Calculated properties

- Cs2Zn(SO4)2·6H2O (space group P21/c): r2SCAN V/N 11.7 Å^3/atom
- intermetallic SrBi3 (space group C2/m): r2SCAN+rVV10 V/N 34.6 Å^3/atom
- intermetallic Ca3Au2Pb3 (space group P-62m): r2SCAN V/N 26.6 Å^3/atom
- Zr2Ru5Si2Sb (space group P4/mbm): r2SCAN V/N 15.6 Å^3/atom
- intermetallic ZrPtZn (space group Cmcm): r2SCAN V/N 17.4 Å^3/atom
- HfCuSn (space group P63mc): r2SCAN V/N 18.4 Å^3/atom
- La2NiCuC (space group P4/mmm): r2SCAN V/N 20.6 Å^3/atom
- Ra2Fe2OSe2F2 (space group I4/mmm): r2SCAN V/N 20.2 Å^3/atom